triclinic ZrHfCN (P1, No. 1) by r²SCAN → density of states within about 0.4 eV of the Fermi level 0.287 states/eV per atom